r²SCAN+U+V (U and V by linear response) run on KVMoF6 (space group Cm), element: V finished: E_g (r2SCAN+U+V) = 5.21 eV
r²SCAN+U+V (U and V by linear response) run on Cl1 F2 Fe1 (space group P4_2/mnm), element: Fe finished: E_g (r2SCAN+U+V) = 2.78 eV
r²SCAN+U+V (U and V by linear response) run on Co2 O6 Te1 (space group P4_2/mnm), element: Co finished: E_g (r2SCAN+U+V) = 2.44 eV